Calculated properties

When NbWB in Cmcm is calculated with r²SCAN, the volume is 12.9 A^3/atom.